Simulation summary

- clean Ru(0001) vs. amorphous TiO$_{2}$ with 4.1 OH/nm², initial uptake of bis(2,4-dimethylpentadienyl)ruthenium with no inhibitor, precursor at 10 Pa: transition-state theory on r2SCAN+rVV10 (no better than guessing on published processes) (remark: this method missed its lab check on sticking probabilities; first steps on ideal surfaces, not a film's selectivity; one patch of a glass that a learned potential made; this approach missed its lab check on selectivity; uptake on Ru(0001) may be too high) log10 of the uptake rate ratio of Ru(0001) to TiO$_{2}$ at 250 °C 3.7, log10 of the uptake rate ratio of Ru(0001) to TiO$_{2}$ at 350 °C 2.9